Relaxed structures from a DFT study of Ta on In's site in InP (F-43m)

They can include metastable forms and reference structures, such as a clean host or a free molecule. Learned potentials proposed many of the starting structures, and made any amorphous part.

A periodic cell (In127P128Ta, charge +2), relaxed in DD-r2SCAN (10.3% exact exchange):
256
Lattice="-11.784 11.784 11.784 11.784 -11.784 11.784 11.784 11.784 -11.784" pbc="T T T"
In 11.737 8.82 -8.82
In 8.819 11.737 -8.82
P 7.362 7.363 -7.363
P 13.259 7.382 -7.382
P 7.382 13.26 -7.382
P 10.314 10.315 -7.349
In 5.887 5.887 -5.887
In 11.778 5.898 -5.898
In 8.826 8.827 -5.877
In 5.897 11.779 -5.898
P 7.361 4.417 -4.417
P 13.257 4.427 -4.427
P 4.416 7.361 -4.417
P 10.312 7.364 -4.417
P 7.364 10.312 -4.417
P 4.427 13.258 -4.427
In 11.783 2.952 -2.952
In 17.66 2.958 -2.958
In 2.951 11.784 -2.952
In 2.957 17.661 -2.958
In 5.898 2.941 -2.941
In 2.941 5.899 -2.941
In 8.836 5.888 -2.943
In 14.727 5.896 -2.948
In 5.888 8.836 -2.943
In 11.781 8.836 -2.936
In 8.835 11.782 -2.936
In 5.895 14.727 -2.948
P 7.375 1.475 -1.475
P 13.253 1.476 -1.476
P 19.132 1.469 -1.469
P 4.401 4.402 -1.476
P 10.313 4.421 -1.475
P 16.2 4.42 -1.472
P 1.474 7.375 -1.475
P 7.356 7.357 -1.474
P 13.258 7.364 -1.471
P 4.42 10.313 -1.475
P 10.308 10.308 -1.469
P 1.475 13.253 -1.476
P 7.363 13.259 -1.471
P 4.419 16.201 -1.472
P 1.469 19.133 -1.469
P 1.386 1.386 -1.387
Ta -0.001 0 0
In 5.923 0 0
In 11.783 0 0
In 17.644 0 0
In 8.847 2.949 0.002
In 14.72 2.949 -0.002
In 2.963 2.964 0.047
In -0.001 5.923 0
In 5.886 5.886 0.005
In 11.783 5.892 0
In 2.948 8.848 0.002
In 8.832 8.832 0
In -0.001 11.784 0
In 5.891 11.784 0
In 2.948 14.72 -0.002
In -0.001 17.645 0
P 1.386 -1.386 1.386
P -1.387 1.387 1.386
P 7.375 -1.475 1.474
P 13.253 -1.476 1.476
P 19.132 -1.469 1.469
P 4.435 1.469 1.469
P 10.314 1.476 1.476
P 16.192 1.475 1.475
P 1.469 4.435 1.469
P 7.367 4.42 1.472
P 13.254 4.421 1.475
P -1.475 7.375 1.475
P 4.419 7.368 1.472
P 10.309 7.364 1.471
P 1.475 10.315 1.476
P 7.363 10.309 1.471
P -1.476 13.253 1.476
P 4.42 13.255 1.475
P 1.474 16.193 1.474
P -1.47 19.133 1.469
In 5.898 -2.941 2.941
In 8.847 0.002 2.948
In 14.72 -0.002 2.948
In 17.669 2.941 2.941
In -2.942 5.899 2.941
In 8.84 5.896 2.948
In 14.731 5.888 2.943
In 0.002 8.848 2.948
In 5.895 8.841 2.948
In 11.786 8.836 2.936
In 8.835 11.786 2.936
In -0.003 14.72 2.948
In 5.888 14.732 2.943
In 2.941 17.669 2.941
In 11.783 -2.952 2.951
In 17.66 -2.957 2.957
In 2.964 0.047 2.964
In 0.046 2.964 2.964
In 5.907 2.958 2.957
In 11.784 2.952 2.951
In 2.957 5.908 2.957
In -2.952 11.784 2.952
In 2.951 11.784 2.952
In -2.958 17.661 2.957
P 7.361 -4.417 4.416
P 13.257 -4.427 4.427
P 4.401 -1.476 4.402
P 10.313 -1.475 4.42
P 16.2 -1.472 4.42
P 1.469 1.469 4.435
P 7.367 1.472 4.42
P 13.254 1.475 4.42
P -1.476 4.402 4.402
P 4.421 4.421 4.421
P 10.31 4.427 4.427
P 16.206 4.417 4.416
P -4.417 7.361 4.416
P 1.471 7.368 4.42
P 7.367 7.368 4.423
P 13.255 7.364 4.416
P -1.475 10.313 4.42
P 4.427 10.31 4.427
P 10.309 10.309 4.409
P -4.428 13.258 4.427
P 1.474 13.255 4.42
P 7.364 13.256 4.416
P -1.472 16.201 4.42
P 4.416 16.207 4.416
In 5.887 -5.887 5.887
In 11.778 -5.898 5.898
In 2.941 -2.941 5.899
In 8.836 -2.943 5.888
In 14.727 -2.948 5.896
In -0.001 0 5.923
In 5.886 0.005 5.886
In 11.783 0 5.892
In -2.942 2.941 5.899
In 8.84 2.948 5.896
In 14.731 2.943 5.888
In 2.957 2.957 5.907
In -5.888 5.887 5.887
In 0.005 5.886 5.886
In 5.896 5.897 5.897
In 11.789 5.898 5.898
In -2.944 8.836 5.888
In 2.947 8.841 5.896
In 8.842 8.843 5.885
In -5.898 11.779 5.898
In -0.001 11.784 5.892
In 5.897 11.789 5.898
In -2.948 14.727 5.896
In 2.943 14.732 5.888
P 7.362 -7.363 7.363
P 13.259 -7.382 7.382
P 4.416 -4.416 7.361
P 10.312 -4.417 7.364
P 1.474 -1.475 7.375
P 7.356 -1.474 7.357
P 13.258 -1.471 7.363
P -1.475 1.475 7.375
P 4.419 1.472 7.367
P 10.309 1.471 7.363
P -4.417 4.417 7.361
P 1.471 4.42 7.367
P 7.367 4.423 7.367
P 13.255 4.417 7.364
P -7.363 7.363 7.363
P -1.474 7.357 7.357
P 4.422 7.368 7.367
P 10.308 7.382 7.382
P -4.417 10.312 7.364
P 1.47 10.309 7.363
P 7.382 10.308 7.382
P -7.383 13.26 7.382
P -1.471 13.259 7.363
P 4.416 13.256 7.364
In 11.737 -8.82 8.82
In 8.826 -5.876 8.826
In 5.888 -2.943 8.836
In 11.781 -2.936 8.835
In 2.948 0.002 8.848
In 8.832 0 8.832
In 0.002 2.949 8.848
In 5.895 2.948 8.841
In 11.786 2.936 8.835
In -2.944 5.888 8.836
In 2.947 5.896 8.841
In 8.842 5.885 8.843
In -5.877 8.827 8.826
In 0 8.832 8.832
In 5.885 8.843 8.843
In 11.83 8.82 8.82
In -8.82 11.737 8.82
In -2.937 11.782 8.835
In 2.936 11.786 8.835
In 8.819 11.831 8.82
P 10.314 -7.349 10.315
P 7.364 -4.416 10.312
P 4.42 -1.475 10.313
P 10.308 -1.469 10.308
P 1.475 1.476 10.315
P 7.363 1.471 10.309
P -1.475 4.421 10.313
P 4.427 4.427 10.31
P 10.309 4.409 10.309
P -4.417 7.364 10.312
P 1.47 7.364 10.309
P 7.382 7.382 10.308
P -7.349 10.315 10.315
P -1.47 10.308 10.308
P 4.408 10.309 10.309
P 10.397 10.398 10.397
In 8.819 -8.82 11.737
In -8.82 8.82 11.737
In 5.897 -5.898 11.779
In 2.951 -2.952 11.784
In 8.835 -2.936 11.782
In -0.001 0 11.784
In 5.892 0 11.784
In 8.835 2.936 11.786
In -2.952 2.952 11.784
In 2.951 2.952 11.784
In -5.898 5.898 11.779
In -0.001 5.892 11.784
In 5.897 5.898 11.789
In -2.937 8.836 11.782
In 2.936 8.836 11.786
In 8.819 8.82 11.83
P 7.382 -7.382 13.26
P 4.427 -4.427 13.258
P 1.475 -1.476 13.253
P 7.363 -1.471 13.259
P -1.476 1.476 13.253
P 4.42 1.475 13.255
P -4.428 4.427 13.258
P 1.474 4.421 13.255
P 7.364 4.417 13.256
P -7.383 7.382 13.26
P -1.471 7.364 13.259
P 4.416 7.364 13.256
In 5.895 -2.948 14.727
In 2.948 -0.002 14.72
In -0.003 2.949 14.72
In 5.888 2.943 14.732
In -2.948 5.896 14.727
In 2.943 5.888 14.732
P 4.419 -1.472 16.2
P 1.474 1.475 16.193
P -1.472 4.42 16.2
P 4.416 4.417 16.207
In -0.001 0 17.645
In 2.957 -2.957 17.66
In 2.941 2.941 17.669
In -2.958 2.958 17.66
P 1.469 -1.469 19.133
P -1.47 1.469 19.133

A periodic cell (In127P128Ta, charge +1, net moment 1 μB), relaxed in DD-r2SCAN (10.3% exact exchange):
256
Lattice="-11.784 11.784 11.784 11.784 -11.784 11.784 11.784 11.784 -11.784" pbc="T T T"
P 7.363 7.363 -7.364
P 10.315 10.316 -7.364
In 5.889 5.89 -5.888
In 8.834 8.834 -5.889
P 7.363 4.418 -4.417
P 13.256 4.428 -4.429
P 4.417 7.363 -4.417
P 10.312 7.367 -4.422
P 7.366 10.313 -4.422
P 4.427 13.256 -4.428
In 11.784 2.952 -2.951
In 17.666 2.952 -2.953
In 14.727 5.896 -2.95
In 2.951 11.784 -2.951
In 2.951 17.667 -2.953
In 5.897 2.946 -2.939
In 2.946 5.897 -2.938
In 8.838 5.892 -2.947
In 5.892 8.838 -2.946
In 11.783 8.838 -2.943
In 8.837 11.783 -2.943
In 5.895 14.727 -2.95
P 7.372 1.474 -1.472
P 13.253 1.476 -1.475
P 19.136 1.473 -1.472
P 4.416 4.416 -1.47
P 10.312 4.422 -1.475
P 16.199 4.421 -1.475
P 1.474 7.372 -1.472
P 7.363 7.364 -1.474
P 13.257 7.366 -1.473
P 4.421 10.313 -1.475
P 10.31 10.311 -1.473
P 1.476 13.254 -1.475
P 7.365 13.257 -1.473
P 4.421 16.2 -1.474
P 1.473 19.137 -1.472
P 1.416 1.415 -1.379
Ta -0.001 0 0
In 5.908 0 0
In 11.783 0 0
In 17.659 0 0
In 8.844 2.949 0.002
In 14.723 2.949 -0.002
In 2.958 2.958 0.023
In -0.001 5.908 0
In 5.893 5.894 0.005
In 11.783 5.894 0
In 2.949 8.844 0.002
In 8.837 8.837 0
In -0.001 11.784 0
In 5.893 11.784 0
In 2.949 14.724 -0.002
In -0.001 17.66 0
P 22.15 1.415 1.38
P 7.372 -1.474 1.472
P 13.253 -1.476 1.475
P 19.136 -1.473 1.472
P 4.431 1.473 1.472
P 10.314 1.476 1.475
P 16.195 1.474 1.472
P 1.473 4.431 1.472
P 7.368 4.421 1.475
P 13.255 4.422 1.475
P 4.421 7.368 1.475
P 10.31 7.366 1.473
P 1.476 10.314 1.475
P 7.365 10.311 1.473
P -1.477 13.254 1.475
P 4.421 13.255 1.475
P 1.474 16.196 1.472
P -1.474 19.137 1.472
In 2.946 0.024 2.94
In 8.844 0.001 2.946
In 14.723 -0.001 2.946
In 20.621 -0.024 2.94
In 0.024 2.945 2.94
In 17.67 2.946 2.939
In 14.729 5.892 2.947
In 0.001 8.844 2.946
In 11.784 8.838 2.944
In 8.837 11.785 2.944
In -0.002 14.724 2.946
In 5.892 14.73 2.947
In 2.946 17.671 2.939
In -0.025 20.623 2.939
In 11.784 -2.952 2.952
In 17.666 -2.952 2.953
In 5.901 2.952 2.953
In 11.783 2.952 2.952
In 2.951 5.901 2.953
In 8.84 5.896 2.95
In 5.895 8.841 2.95
In -2.952 11.784 2.951
In 2.951 11.784 2.951
In -2.953 17.667 2.953
P 7.363 -4.418 4.417
P 13.256 -4.428 4.429
P 4.404 -1.474 4.396
P 10.312 -1.474 4.419
P 16.199 -1.473 4.419
P 1.468 1.468 4.42
P 7.368 1.473 4.419
P 13.255 1.474 4.419
P 19.163 1.474 4.397
P -1.475 4.403 4.396
P 4.42 4.421 4.42
P 10.311 4.428 4.429
P 16.204 4.418 4.417
P -4.418 7.363 4.417
P 1.472 7.368 4.419
P 7.368 7.368 4.426
P 13.255 7.367 4.422
P -1.474 10.313 4.419
P 4.427 10.312 4.429
P 10.309 10.31 4.418
P -4.428 13.256 4.429
P 1.473 13.255 4.419
P 7.366 13.255 4.422
P -1.473 16.2 4.419
P 4.417 16.205 4.417
P 1.474 19.165 4.396
In 5.889 -5.89 5.889
In 11.781 -5.9 5.904
In 2.942 -2.942 5.888
In 8.837 -2.944 5.889
In 14.727 -2.947 5.896
In -0.001 0 5.905
In 5.884 0.002 5.881
In 11.783 0 5.892
In 17.683 -0.002 5.881
In -2.943 2.942 5.888
In 2.949 2.95 5.895
In 8.84 2.947 5.896
In 14.73 2.944 5.889
In -5.89 5.89 5.889
In 0.002 5.884 5.88
In 5.894 5.894 5.896
In 11.786 5.9 5.904
In -2.944 8.837 5.889
In 2.946 8.84 5.895
In 8.841 8.842 5.896
In -5.9 11.782 5.903
In -0.001 11.784 5.892
In 5.899 11.786 5.903
In -2.947 14.728 5.895
In 2.943 14.731 5.889
In -0.003 17.684 5.88
P 7.363 -7.363 7.364
P 13.258 -7.381 7.389
P 4.415 -4.416 7.358
P 10.311 -4.416 7.365
P 1.473 -1.474 7.367
P 7.356 -1.472 7.356
P 13.257 -1.471 7.365
P -1.475 1.474 7.367
P 4.417 1.471 7.362
P 10.31 1.471 7.365
P -4.416 4.416 7.358
P 1.471 4.417 7.362
P 7.366 4.421 7.367
P 13.256 4.416 7.365
P -7.364 7.363 7.364
P -1.473 7.356 7.355
P 4.42 7.366 7.367
P 10.309 7.381 7.389
P -4.416 10.311 7.365
P 1.471 10.31 7.365
P 7.379 10.31 7.388
P -7.38 13.258 7.388
P -1.472 13.258 7.365
P 4.415 13.257 7.365
In 11.759 -8.839 8.845
In 8.831 -5.883 8.831
In 5.888 -2.943 8.834
In 11.782 -2.94 8.838
In 2.946 0.001 8.841
In 8.832 0 8.833
In 0 2.946 8.841
In 5.891 2.946 8.837
In 11.785 2.94 8.838
In -2.944 5.888 8.834
In 2.945 5.892 8.837
In 8.837 5.887 8.846
In -5.883 8.832 8.831
In -0.001 8.832 8.833
In 5.886 8.838 8.845
In 11.808 8.839 8.845
In -8.838 11.76 8.844
In -2.94 11.783 8.838
In 2.939 11.785 8.838
In 8.837 11.808 8.844
P 10.31 -7.353 10.312
P 7.362 -4.416 10.31
P 4.418 -1.473 10.311
P 10.307 -1.47 10.309
P 1.473 1.473 10.311
P 7.362 1.471 10.309
P -1.474 4.418 10.311
P 4.42 4.42 10.31
P 10.309 4.412 10.312
P -4.416 7.363 10.309
P 1.471 7.362 10.309
P 7.367 7.368 10.314
P -7.353 10.311 10.312
P -1.47 10.308 10.309
P 4.411 10.31 10.312
P 10.367 10.369 10.405
In 8.825 -8.826 11.762
In 5.89 -5.89 11.779
In 2.946 -2.947 11.784
In 8.834 -2.94 11.782
In -0.001 0 11.784
In 5.89 0 11.784
In -2.948 2.947 11.784
In 2.946 2.947 11.784
In 8.834 2.94 11.786
In -5.891 5.89 11.779
In -0.001 5.89 11.784
In 5.89 5.89 11.789
In -8.826 8.826 11.762
In -2.94 8.835 11.782
In 2.939 8.835 11.786
In 8.825 8.826 11.807
P -10.368 10.369 13.163
P 7.367 -7.368 13.254
P 4.42 -4.42 13.259
P 10.309 -4.412 13.256
P 1.473 -1.473 13.257
P 7.362 -1.471 13.259
P -1.474 1.473 13.257
P 4.418 1.473 13.257
P -4.421 4.42 13.259
P 1.473 4.418 13.257
P 7.362 4.416 13.259
P -7.368 7.368 13.254
P -1.472 7.362 13.259
P 4.415 7.363 13.259
In 8.837 -5.887 14.723
In 5.891 -2.946 14.731
In 2.946 -0.001 14.728
In -0.001 2.946 14.728
In 5.888 2.943 14.734
In -2.946 5.892 14.731
In 2.943 5.888 14.734
In -5.887 8.838 14.723
P 4.417 -1.471 16.206
P 1.473 1.474 16.202
P -1.472 4.417 16.206
P 4.415 4.416 16.21
In 2.949 -2.95 17.674
In -0.001 0 17.663
In -2.95 2.95 17.674
In 2.942 2.942 17.68
P 1.468 -1.468 19.148
P -1.469 1.468 19.148

A periodic cell (In127P128Ta, net moment 2 μB), relaxed in DD-r2SCAN (10.3% exact exchange):
256
Lattice="-11.784 11.784 11.784 11.784 -11.784 11.784 11.784 11.784 -11.784" pbc="T T T"
In 11.784 8.848 -8.848
In 8.848 11.784 -8.848
P 7.364 7.365 -7.364
P 13.255 7.373 -7.373
P 10.311 10.311 -7.364
P 7.373 13.255 -7.373
In 5.891 5.892 -5.891
In 11.783 5.897 -5.896
In 8.838 8.838 -5.893
In 5.896 11.783 -5.897
P 7.363 4.418 -4.418
P 13.256 4.423 -4.422
P 4.417 7.363 -4.418
P 10.31 7.365 -4.419
P 7.365 10.31 -4.419
P 4.422 13.257 -4.422
In 5.89 2.944 -2.944
In 11.784 2.948 -2.948
In 17.677 2.946 -2.945
In 2.944 5.891 -2.944
In 8.837 5.891 -2.946
In 14.73 5.893 -2.947
In 5.891 8.837 -2.946
In 11.784 8.838 -2.946
In 2.948 11.784 -2.948
In 8.838 11.784 -2.946
In 5.892 14.73 -2.947
In 2.945 17.677 -2.945
P 7.365 1.473 -1.472
P 13.256 1.474 -1.474
P 19.148 1.473 -1.473
P 4.411 4.411 -1.471
P 10.311 4.419 -1.473
P 16.203 4.419 -1.473
P 1.472 7.366 -1.472
P 7.361 7.362 -1.472
P 13.257 7.365 -1.473
P 4.419 10.311 -1.473
P 10.31 10.31 -1.472
P 1.474 13.257 -1.474
P 7.365 13.257 -1.473
P 4.418 16.203 -1.473
P 1.473 19.149 -1.473
P 1.418 1.418 -1.418
Ta 0 0 0
In 5.891 0 0
In 11.784 0 0
In 17.676 0 0
In 2.935 2.936 0
In 8.838 2.946 0
In 14.729 2.946 0
In 0 5.891 0
In 5.887 5.887 0.001
In 11.784 5.892 0
In 2.946 8.838 0
In 8.836 8.836 0
In 0 11.784 0
In 5.892 11.784 0
In 2.946 14.73 0
In 0 17.677 0
P 1.418 -1.418 1.418
P -1.418 1.418 1.418
P 7.365 -1.473 1.473
P 13.256 -1.474 1.474
P 19.148 -1.473 1.473
P 4.419 1.473 1.473
P 10.311 1.474 1.474
P 16.202 1.473 1.473
P 1.473 4.42 1.473
P 7.365 4.419 1.474
P 13.256 4.419 1.473
P -1.473 7.366 1.473
P 4.419 7.365 1.474
P 10.31 7.365 1.473
P 1.474 10.312 1.474
P 7.365 10.311 1.473
P -1.474 13.256 1.474
P 4.419 13.257 1.473
P 1.472 16.202 1.473
P -1.473 19.149 1.473
In 5.89 -2.944 2.945
In 11.784 -2.948 2.948
In 17.677 -2.946 2.946
In 2.935 0 2.936
In 8.838 0 2.946
In 14.729 0 2.946
In 0 2.936 2.936
In 5.891 2.946 2.946
In 11.783 2.948 2.948
In 17.677 2.944 2.945
In -2.945 5.891 2.945
In 2.945 5.891 2.946
In 8.838 5.893 2.947
In 14.73 5.891 2.946
In 0 8.838 2.946
In 5.892 8.838 2.947
In 11.784 8.838 2.946
In -2.948 11.784 2.948
In 2.948 11.784 2.948
In 8.838 11.784 2.946
In -0.001 14.73 2.946
In 5.891 14.731 2.946
In -2.946 17.677 2.946
In 2.944 17.678 2.945
P 7.363 -4.418 4.418
P 13.256 -4.422 4.423
P 4.411 -1.471 4.411
P 10.311 -1.473 4.419
P 16.203 -1.474 4.419
P 1.473 1.473 4.42
P 7.365 1.474 4.419
P 13.256 1.473 4.419
P -1.472 4.411 4.411
P 4.419 4.42 4.42
P 10.311 4.423 4.423
P 16.205 4.418 4.418
P -4.418 7.363 4.418
P 1.473 7.365 4.419
P 7.366 7.366 4.421
P 13.257 7.365 4.419
P -1.474 10.311 4.419
P 4.422 10.312 4.423
P 10.311 10.312 4.419
P -4.423 13.257 4.423
P 1.473 13.257 4.419
P 7.365 13.258 4.419
P -1.474 16.203 4.419
P 4.417 16.205 4.418
In 5.891 -5.891 5.892
In 11.783 -5.897 5.897
In 2.944 -2.944 5.891
In 8.837 -2.946 5.892
In 14.73 -2.947 5.893
In 0 0 5.892
In 5.887 0.001 5.888
In 11.784 0 5.892
In -2.945 2.944 5.891
In 2.945 2.946 5.891
In 8.838 2.947 5.893
In 14.73 2.946 5.891
In -5.892 5.892 5.892
In 0.001 5.887 5.888
In 5.892 5.893 5.893
In 11.785 5.897 5.897
In -2.946 8.837 5.891
In 2.946 8.838 5.893
In 8.839 8.84 5.894
In -5.897 11.783 5.897
In 0 11.784 5.892
In 5.896 11.785 5.897
In -2.947 14.73 5.893
In 2.946 14.731 5.892
P 7.364 -7.364 7.365
P 13.255 -7.373 7.373
P 4.417 -4.418 7.363
P 10.31 -4.419 7.365
P 1.472 -1.473 7.366
P 7.361 -1.472 7.362
P 13.257 -1.473 7.365
P -1.473 1.473 7.366
P 4.418 1.474 7.365
P 10.31 1.473 7.365
P -4.418 4.418 7.363
P 1.473 4.419 7.365
P 7.366 4.421 7.367
P 13.257 4.419 7.365
P -7.365 7.365 7.365
P -1.473 7.362 7.362
P 4.421 7.366 7.367
P 10.312 7.373 7.373
P -4.419 10.31 7.365
P 1.472 10.311 7.365
P 7.373 10.313 7.373
P -7.373 13.255 7.373
P -1.473 13.257 7.365
P 4.419 13.258 7.365
In 11.784 -8.848 8.848
In 8.838 -5.893 8.839
In 5.891 -2.946 8.837
In 11.784 -2.946 8.838
In 2.946 0 8.838
In 8.836 0 8.836
In 0 2.946 8.838
In 5.892 2.947 8.838
In 11.784 2.946 8.838
In -2.946 5.891 8.837
In 2.946 5.893 8.838
In 8.839 5.894 8.84
In -5.893 8.838 8.839
In -0.001 8.836 8.836
In 5.893 8.84 8.84
In 11.784 8.848 8.848
In -8.849 11.784 8.848
In -2.946 11.784 8.838
In 2.945 11.784 8.838
In 8.848 11.784 8.849
P 10.311 -7.364 10.311
P 7.365 -4.419 10.311
P 4.419 -1.473 10.311
P 10.31 -1.472 10.31
P 1.474 1.474 10.312
P 7.365 1.473 10.311
P -1.474 4.419 10.311
P 4.422 4.423 10.312
P 10.311 4.419 10.312
P -4.419 7.365 10.311
P 1.472 7.365 10.311
P 7.373 7.373 10.313
P -7.365 10.311 10.311
P -1.473 10.31 10.31
P 4.418 10.311 10.312
P 10.366 10.366 10.366
In 8.848 -8.848 11.784
In 5.896 -5.897 11.783
In 2.948 -2.948 11.785
In 8.838 -2.946 11.784
In 0 0 11.784
In 5.892 0 11.784
In -2.948 2.948 11.785
In 2.948 2.948 11.784
In 8.838 2.946 11.784
In -5.897 5.897 11.783
In 0 5.892 11.784
In 5.896 5.897 11.785
In -8.849 8.848 11.784
In -2.946 8.838 11.784
In 2.945 8.838 11.784
In 8.848 8.848 11.784
P 7.373 -7.373 13.255
P 4.422 -4.422 13.257
P 1.474 -1.474 13.257
P 7.365 -1.473 13.258
P -1.474 1.474 13.257
P 4.419 1.473 13.257
P -4.423 4.423 13.257
P 1.473 4.419 13.257
P 7.365 4.419 13.258
P -7.373 7.373 13.256
P -1.473 7.365 13.258
P 4.419 7.365 13.258
In 5.892 -2.947 14.73
In 2.946 0 14.73
In -0.001 2.946 14.73
In 5.891 2.946 14.731
In -2.947 5.893 14.73
In 2.946 5.891 14.731
P 4.419 -1.474 16.203
P 1.472 1.473 16.203
P -1.474 4.419 16.203
P 4.417 4.418 16.205
In 2.945 -2.946 17.677
In 0 0 17.677
In -2.946 2.946 17.677
In 2.944 2.944 17.678
P 1.473 -1.473 19.149
P -1.473 1.473 19.149
